DFT results

crystal, symmetry, case, functional, remark, result
the reaction Hf(N(CH3)2)(Cp)* → Hf(N(CH3)2)* + (Cp)* on Si-terminated HfSi(210) (axes b < c < a), -, -, r2SCAN+rVV10//rev-vdW-DF2, this method puts whole depositions too far uphill, reaction energy for separately adsorbed reactants and products 1.69 eV
amorphous oxide of In and Ga in the atomic ratio 2:1, -, "In atom (bonded to 5 O; 3.58 Å from the defect) at interstitial H (charge -1; as a hydroxyl; nearest metals In at 2.6 Å, In at 2.6 Å, Ga at 2.8 Å, Ga at 2.9 Å and In at 2.9 Å)", r2SCAN meta-GGA, "such values missed their lab check, which had only other elements; a learned potential made the glass; it may ionize in a larger cell; metals trap two of the electrons, and in HSE06 such forms are almost never as stable as charge +1; includes a lasting rearrangement of the glass; the sign means little, as η is near 1", ¹¹⁵In NQCC (C_Q) -102 MHz; η_Q 0.95
hexagonal Ta₂AlC, "P6₃/mmc, #194", "silicon diffusion via vacancies, substituting for Al, as a complex with a vacant Al site", PBEsol on r2SCAN geometries, the same calculation in r2SCAN missed its lab check; diffusion in real samples may be far faster, activation energy for diffusion including the vacancy formation energy relative to bulk aluminum 3.57 eV
N-incorporated SiO₂ on Si(001), -, added Cl atom (bonded to 1 Si at 2.00 Å; 5.1 Å into the amorphous SiO2 from the interface) at a Si dangling bond (backed by three O) with added Cl (charge 0; 5.7 Å into the amorphous SiO2 from the interface) in a stack, r2SCAN ΔSCF on HSE06 geometries, atoms' shifts narrowly missed their lab check; one small model of the interface, "Cl 2p3/2 peak position in binding energy (zero at the Si VBM, one-point experimental calibration) 199.75 eV"
O vacancy near the interface of ZrO₂/SiO₂ on the (001) surface of Si, -, "within amorphous SiO₂, 1.7 Å from interface 3 (second SiO₂/ZrO₂ boundary), 2 Si neighbours at the site", TASK, one site in one model; includes a wider rearrangement of the stack; not converged with the cell's size; the same calculation in HSE06 missed its lab check, defect effective U parameter centered on charge state +1 -2.58 eV
"bare Ge(100), with buckled dimers (p(2×2))", -, "gain peak (mostly the C-H stretch of CH3 bonded to N) in the infrared difference spectrum (after less before, reacting groups only, field normal to the surface, 20 cm-1 line width) of the step SiMe3(NMe2) → SiMe3* + NMe2*, 1.3 nm² cell", r2SCAN+rVV10, not checked against measurements; the product may have lower forms, ΔI_IR gained per cell (equal-height single line) 34 km/mol
SiH3N(CH3)2 adsorbed on Si-terminated NiSi2(111) precovered with 5.2 CH2CHCH2 per nm², -, 1.15 nm² cell, optB88-vdW//rev-vdW-DF2, the same calculation in rev-vdW-DF2 missed its lab check on clean surfaces; the surface itself rearranges; the layer has a lower arrangement that the search missed; the search may have missed a lower arrangement of the layer, E_ad (negative = bound) -0.69 eV
second transition state in the aqueous cleavage of the Si-O bond of Si(OH)-O at a bridgehead of the cage Si(OSiH2O)3SiH (a cluster model of SiO2) by water (helped by H3PO4), -, "3 further explicit waters, etchant at 1 mol/L, associative path; at this point: Si-O breaks and H transfer", B3LYP-D4/C-PCM, -, interatomic distance r(Si-O) for the bond to the departing group 1.913 Å; magnitude of the imaginary wavenumber 550 1/cm